Calculated properties

| compound | symmetry | case | method | remark | result |
|---|---|---|---|---|---|
| Mn5Co | Cmmm | - | DFT (PBEsol) | doubtful | DOS within ~0.2 eV of E<sub>F</sub> 0.968 states/eV per atom; Voigt–Reuss–Hill shear modulus 135.9 GPa; E<sub>VRH</sub> 334.6 GPa; maximum local spin moment 1.766 Bohr magnetons; VRH Poisson's ratio 0.231; longitudinal wave speed c<sub>L</sub> in a polycrystal 6.675 km/s |
| Cr5Ir | P4/mmm | neutral Cr vacancy (14-fold site), 24-atom cell, Cr-rich | r2SCAN meta-GGA | doubtful | E<sub>f</sub> 2.33 eV |
| 1T-PtSe<sub>2</sub> | - | - | r2SCAN+rVV10 | doubtful: the average over energy may be far from the value at the Fermi level itself, and can even change the other way | DOS within ~0.4 eV of E<sub>F</sub> 0.196 states/eV per atom |
| tetragonal InGa<sub>2</sub>AlP<sub>4</sub> | I-4 | Al-site Sn (SnAl), on 1 of 5 sublattice sites | r2SCAN+rVV10 | - | theoretical largest energy gap near the Fermi level 1.855 eV; theoretical energy of the lowest unoccupied state relative to the highest occupied state 0.000 eV |
| monoclinic In<sub>7</sub>As<sub>2</sub>Sb<sub>5</sub> | C2/m | - | DFT-LDA | - | DOS within ~0.4 eV of E<sub>F</sub> 0.568 states/eV per atom |
| Mg4NiO5 | C2/m | (100) surface, 4.3 Å film | PBEsol+DMFT | - | theoretical band gap 0.00 eV |
| Hf3Ge | P1 | - | BEEF-vdW | - | DOS within ~0.4 eV of E<sub>F</sub> 0.871 states/eV per atom |
| orthorhombic Mg<sub>2</sub>ZnS<sub>2</sub>Se | Cmc2<sub>1</sub> | Zn-site Ga (GaZn), on 1 of 8 sublattice sites | HSE06 hybrid DFT | - | theoretical largest energy gap near the Fermi level 2.665 eV; theoretical energy of the lowest unoccupied state relative to the highest occupied state 0.480 eV; total spin magnetic moment of the cell 1 Bohr magnetons; maximum local spin moment 0.274 Bohr magnetons |
| cubic Nb<sub>6</sub>SnPb | Pm-3 | - | r2SCAN+rVV10 | - | formation enthalpy -0.12 eV atom⁻¹ |
| tetragonal Hf<sub>2</sub>MoIn(110) surface | P4/mmm | slab thickness = 7.2 Å | MGGAC | - | work function 4.59 eV |
| BiSb<sub>2</sub>GaSe<sub>6</sub> | - | neutral antisite Se on the Sb sublattice (SeSb) (6-fold site) in a sheet, 20-atom simulation cell, with respect to the elemental phases | SevenNet-0 (machine-learned potential) | - | E<sub>f</sub> 0.68 eV |
| AgCu9 | C2/m | (010) surface, 7.2 Å film | DFT (PBEsol) | - | work function 4.65 eV |
| trigonal Mg<sub>2</sub>HfPt<sub>3</sub>(10-10) surface | P-3m1 | slab thickness = 3.9 Å | DFT (PBEsol) | doubtful | DOS within ~0.2 eV of E<sub>F</sub> 0.255 states/eV per atom |
| orthorhombic BiFeO<sub>3</sub>(100) surface | - | slab thickness = 11.1 Å | HSE06 hybrid DFT | not the ground state | mean NN distance 2.030 angstrom; z<sub>max</sub> − z<sub>min</sub> of the slab's atomic positions 10.37 angstrom; smallest interatomic separation 1.879 angstrom |
| tetragonal Li<sub>4</sub>SSe | P4/mmm | neutral S vacancy (VS), 48-atom simulation cell, with respect to the elemental phases | rSCAN | doubtful: it includes the strain energy of another functional's geometry | E<sub>f</sub> 5.25 eV |
| monoclinic Na<sub>2</sub>Cu<sub>2</sub>CrTe<sub>4</sub> | C2/m | - | DFT (PBEsol) | - | softest optical mode frequency at q = 0 (negative if unstable) 50.65 1/cm |
| cubic Li<sub>2</sub>CdGe(110) surface | Fm-3m | slab thickness = 4.5 Å | DFT (PBEsol) | doubtful | work function 3.49 eV |
| orthorhombic FePd<sub>3</sub>Cu | Cmcm | - | LDA+SOC | - | DOS within ~0.2 eV of E<sub>F</sub> 0.635 states/eV per atom; maximum local spin moment 3.100 Bohr magnetons; magnitude of the largest atomic orbital magnetic moment 0.077 Bohr magnetons |
| Ti2NbC | - | (100) film, about 10 Å thick (on the ordered crystal's own axes), with Cr for the outermost Ti | DFT (PBEsol) | - | magnetic moment 0.21 μ_B/atom |
| Rb2Co2NiS4 | Fmmm | - | r2SCAN meta-GGA | doubtful | electron effective mass 1.06 m_0 |
| trigonal VTaCSe<sub>2</sub> | P3m1 | 2D slab, N = 2 layers | HSE06+D3(BJ) | - | theoretical band gap 0.00 eV |
| orthorhombic RhNi<sub>3</sub>Si<sub>2</sub>(010) surface | Pmc2<sub>1</sub> | slab thickness = 13.8 Å | r2SCAN+rVV10 | - | surface energy 2.60 J m⁻² |
| W2B | I4/mcm | - | vdW-DF3-opt1 | - | DOS within ~0.4 eV of E<sub>F</sub> 0.556 states/eV per atom |
| tetragonal BaGa<sub>4</sub> | I4/mmm | - | r2SCAN meta-GGA | doubtful | DOS within ~0.4 eV of E<sub>F</sub> 0.242 states/eV per atom |
| tetragonal K<sub>4</sub>InBr<sub>5</sub> | I4/m | Br-site Se (SeBr) (next to 2 In and 4 K), on 1 of 20 sublattice sites | r2SCAN meta-GGA | - | theoretical largest energy gap near the Fermi level 2.551 eV; theoretical energy of the lowest unoccupied state relative to the highest occupied state 0.000 eV |
| trigonal Ti<sub>3</sub>TaIn<sub>2</sub>(11-20) surface | P-3m1 | slab thickness = 9.3 Å | HSE06 hybrid DFT | - | work function 4.59 eV |
| rhombohedral Al<sub>2</sub>B<sub>4</sub>N<sub>5</sub>As | R3 | neutral N vacancy (VN) (site 2 of 3), 48-atom simulation cell, with respect to the elemental phases | r2SCAN meta-GGA | - | E<sub>f</sub> 5.11 eV |
| tetragonal CoNi<sub>3</sub>Cu<sub>2</sub> | P4mm | - | HSE06 hybrid DFT | - | theoretical band gap 0.00 eV |
| Al | - | (10-11) thin film, roughly 11 Å in thickness, outermost Al sites occupied by Cu | DFT (PBEsol) | - | mean NN distance 2.575 angstrom; vertical distance between the top and bottom atoms 8.417 angstrom; nearest-neighbour distance from a substitution site to the rest of the slab 2.508 angstrom |
| Ba6RuPtPd8Au8 | P2 | - | HSE06 hybrid DFT | - | formation enthalpy -0.56 eV atom⁻¹ |
| hexagonal HgZnSTe | P6<sub>3</sub>mc | Te-site Se (SeTe), on 1 of 8 sublattice sites | HSE06 hybrid DFT | - | theoretical largest energy gap near the Fermi level 0.655 eV; theoretical energy of the lowest unoccupied state relative to the highest occupied state 0.655 eV |
| cubic RhIn<sub>2</sub>(111) surface | Fm-3m | slab thickness = 14.5 Å | rMS-RPBEl | doubtful | DOS within ~0.2 eV of E<sub>F</sub> 0.586 states/eV per atom |